Crystal	Space group	Case	Functional	Remark	Result
reaction HCN* → CN* + H* on Si-terminated ZrSi2(021) (axes c < a < b)	-	-	harmonic transition-state theory on rev-vdW-DF2	this method missed its lab check on barriers; the surface itself rearranges	log₁₀ of the forward rate constant k_f (s⁻¹) at 200 °C 1.5; log₁₀ of the forward rate constant k_f (s⁻¹) at 300 °C 3.6; log₁₀ of the forward rate constant k_f (s⁻¹) at 400 °C 5.1; log10 of the site-normalized backward rate constant in s⁻¹ at unit coverages, 300 °C 1.1; log10 of the reaction probability per gas-surface collision at 300 °C 0.0
borophosphosilicate glass (BPSG) with 3 B and 2 P atoms per 14 Si atoms (Si28B6P4O75 cell)	-	one He atom, at one cell's bottleneck, in a ring of 5 Si, 3 B, 1 P and 9 O atoms, centred 1.91 Å from the nearest atom of the undisturbed glass, closest contact He to B 2.22 Å	rev-vdW-DF2 on r2SCAN+rVV10 geometries	not checked against measurements; the glass is a bond-switching model	activation energy for permeation, from the gas phase to the top of the easiest path through the glass 0.40 eV; diffusion energy barrier ΔE_diff (top of the easiest pathway through the glass, with the lowest-energy site as zero) 0.47 eV
gas-phase dissociative ionization e⁻ + InMe2(PH3) → InMe2⁺ + PH3 + 2 e⁻	-	-	ωB97M-V//ωB97X-D3(BJ)	not checked against measurements	thermodynamic threshold (T = 0 K) 6.02 eV
V_O near the interfaces of a HfO2/SiO2 bilayer on Si(001)	-	4.5 Å into the amorphous HfO2 from interface 2, the first interface of SiO2 with HfO2, at a site bonded to 3 Hf	HSE06 hybrid DFT	one site in one model; a metastable level; the glass itself may hold the carrier; a nearby site is lower; a lower state of another sort isn't counted; not converged with the cell's size; this method missed its lab check	thermodynamic charge-state transition energy (+1/0) from the top of the silicon valence band 1.10 eV; CTL (+1/0) depth below the Si CBM 0.03 eV; E(+1/0) − E_V, with E_V of amorphous SiO2 4.60 eV; E_C − E_t (+1/0, a-SiO2) 2.87 eV; E(+1/0) − E_V, with E_V of amorphous HfO2 4.28 eV; E_C − E_t (+1/0, a-HfO2) 1.27 eV
intermetallic Al3Sc	Pm-3m	Ti replacing Al	PBEsol + defect scattering theory	not checked against measurements; it's magnetic in only some functionals	dilute-limit defect resistivity per at.% 23.0 μΩ cm per at.%
Si-O hydrolysis of Si(OH)3-OZr(OH)3(aq) by H2O (Zr silicate cluster)	-	3 further explicit waters, in pure water, associative path	ωB97M-V/C-PCM//B3LYP-D4	this method missed its lab check; the metal has fewer neighbors than in many solids, so may react far more easily than its film; the metal may hold too few waters; forms with a further bridge, which can be much lower, were left out	Gibbs energy of activation at 25 °C taken as the largest increase from the reactants or any preceding minimum 89.3 kJ/mol; decadic logarithm of the Eyring–Polanyi rate per bond in s⁻¹ at 25 °C in neat water -2.8
gaseous BH2(SiMe3)	-	name: (trimethylsilyl)borane	ωB97X-D3(BJ)	-	charge on the B atom from Hirshfeld population analysis (HPA) 0.07 e; Hirshfeld charge per terminal H on the central B atom -0.06 e; Hirshfeld charge on the trimethylsilyl ligand 0.05 e
bare (110)-oriented tungsten surface	-	C atom (bonded to H and 2 C, and to 2 W of the surface) of intact adsorbed Ru(EtCp)2, coverage 0.88 per nm²	RPBE ΔSCF on r2SCAN+rVV10 geometries	its lab check passed, but had no case like this; partly dissociated, with a bond stretched by over 18%	C 1s core-level binding energy relative to E_F (calibrated against one experimental peak) 284.81 eV
+2 charge state of a peroxide created by self-trapping of holes in a-In-Ga-O (In-to-Ga ratio of 3 to 1)	-	on atoms within a few Å of an O site at the top of the valence band, originally bonded to Ga at 2.03 Å, In at 2.08 Å, In at 2.08 Å	DD-PBE0	a learned potential made the glass; not checked against measurements, and a related check on crystals missed; a single hole may be bound too weakly; one site in one model	effective correlation energy U -0.71 eV
fluorinated β-Ga2O3(010) with 11.6 F/nm²	-	ligand transfer F* + Ga(CH3)3 → CH3* + GaF(CH3)2, which hands CH3 to a top Ga atom (originally bonded to 3 F and 2 O), 1.37 nm² cell	ωB97M-V//r2SCAN+rVV10	not checked against measurements; the surface is metastable, as it has a lower form	reaction energy from the separated reactants to the adsorbed products, before desorption -2.53 eV; ΔE_r between separated reactants and separated products, surface in its lowest-lying structure found -0.32 eV
wurtzite AlN with Mg on 4.17% of the cation sites and Ge on 4.17% of the cation sites	-	stress-free, one quasi-random Al44Mg2Ge2N48 cell	r2SCAN meta-GGA	-	static dielectric constant perpendicular to c at fixed strain 7.86; κ_33 (static, fixed strain) 9.24
α-Al2O3	-	P replacing O, net spin 0 μB at charge +3 and 1 μB at charge +2, in a metastable form at charge +3	HSE06 hybrid DFT	it has rearranged away from the named sites; one charge is never the lowest (negative U)	(+3/+2) charge transition level above the VBM 3.20 eV; (+3/+2) charge transition level below the CBM 4.92 eV
the gas-phase reaction [Hf(OiPr)4]2 → 2 Hf(OiPr)4	-	-	ωB97M(2)//PBE0-D3(BJ)	not checked against measurements	enthalpy of dissociation at 298 K 174.9 kJ/mol
In-Ga-Zn oxide (amorphous, 1:3:2 metal atomic ratio)	-	O atom (bonded to 3 Ga; 2.90 Å from the defect) at interstitial H (charge +1; as a hydroxyl; nearest metals Ga at 2.3 Å, Zn at 2.4 Å, Ga at 3.3 Å, Zn at 3.3 Å and Zn at 3.4 Å)	r2SCAN meta-GGA	such values missed their lab check; a learned potential made the glass	¹⁷O NMR quadrupolar coupling parameter C_Q 5.46 MHz; electric-field-gradient (EFG) asymmetry η 0.40
WF6 adsorption on clean Ia-3 In2O3(111)	-	coverage 0.56 per nm², reacted: split into WF5 (on In and O) and F (on In), 1 W-F bond opened	r2SCAN+rVV10	not checked against measurements; other products may be lower	ΔE_ads, reactive, from the gas phase (exothermic < 0) -3.32 eV
cristobalite-like GeSe2	I-42d	F replacing Se	DD-RSH-CAM	this method missed its lab check on levels	300 K emission peak width (FWHM) for capture of a CBM electron by the 0 charge state 0.47 eV